DFT results

* weberite-type La3TaO7 [Cmcm], +1% uniaxial strain along [100], other dimensions held: hybrid DFT (HSE06) calculated direct band gap 5.142 eV [experiment: unstrained La3TaO7 (orthorhombic weberite, Cmcm): band gap = 4.6 eV]
* Ga2AlN2P [Cm]: DFT-PBEsol minimum optical phonon frequency ω_min at the Γ point (imaginary modes negative) 125.5 cm-1
* PtRuNi2Si2 [P4mm]: DFT (r2SCAN) calculated bandgap 0.0 eV
* KSrSb [F-43m]: DD-RSH-CAM calculated bandgap 2.2 eV
* ordered In0.4Al0.6As0.8Sb0.2 [R3m]: PET-OMAD-S (machine-learned potential) cell volume per atom 26 Å³/atom
* As4O2S2TeSe [Cm]: r2SCAN+D3(BJ) minimum optical phonon frequency ω_min at the Γ point (imaginary modes negative) -240.2 cm-1
* GaAl2BAs4 [Amm2]: AK13 calculated direct band gap 0.985 eV
* Ti3SbGa2N2 [P3m1]: DFT-PBEsol E_f -0.9 eV/atom
* Ag8CuNi [Cmmm]: HSE12s calculated bandgap 0.0 eV
* ordered Cd0.25Zn0.75Te0.5S0.5 [Amm2]: DFT (r2SCAN) (remark: doubtful) relative permittivity ε_r (electronic contribution, averaged over directions) 6.779, directionally averaged long-wavelength refractive index 2.604
* Pb3Sn3SeS5 [Cm], +1.5% biaxial strain in the (100) plane: DFT (r2SCAN) minimum optical phonon frequency ω_min at the Γ point (imaginary modes negative) 37.19 cm-1
* Zr2TiS3H3Br3 [Cm]: HSE06+D3(BJ) E_f -1.4 eV/atom